Calculated properties

Q: What does r2SCAN with a full core hole give for an O atom (neighbours Ga at 1.83 Å (which has 4 O), Ga at 1.96 Å (5 O), Zn at 2.00 Å (4 O)) in In-Ga-Zn oxide (amorphous, 1:1:2 metal atomic ratio) (no defects, quench #1, broadening = 1 eV, energy calibrated to expt. ZnO peak) (remark: such values missed their lab check; a learned potential made the glass)?
A: The onset of the O K-edge absorption (where the cross-section reaches 0.25 Mb) is 532.15 eV, the centroid of the O K-edge absorption (over 528 to 548 eV) is 538.94 eV, the peak energy of the O K-edge absorption (1st of 3 peaks) is 533.8 eV, the peak energy of the O K-edge absorption (2nd of 3 peaks) is 541.5 eV and the peak energy of the O K-edge absorption (3rd of 3 peaks) is 547.3 eV.

Q: What does LAK on r2SCAN geometries give for an O atom (bonded to 2 Ga and 1 Zn at 1.83 to 2.09 Å) in In-Ga-Zn oxide (amorphous, 1:2:1 metal atomic ratio) (pristine, quenched model 2) (remark: such values missed their lab check; a learned potential made the glass)?
A: The quadrupole coupling C_Q of ¹⁷O is 3.82 MHz.

Q: What does HISS give for a Zn antisite on the Ga site in monoclinic ZnGaInO4 (P2/m) (cation-ordered structure, total magnetic moment 1 μB for q = 0 and 0 μB for q = -1) (remark: such values missed their lab check)?
A: The emission width at 0 K (electron capture at charge 0) is 0.53 eV.

Q: What does optB88-vdW//rev-vdW-DF2 give for O loss from cyclo[CH(O)CHCHCHCHCHCHCH]* to the surface, giving cyclo[CHCHCHCHCHCHCHCH]* + O*, on Cu(111) (remark: the same calculation in rev-vdW-DF2 missed its lab check)?
A: The activation barrier from the adsorbed reactant is 0.20 eV.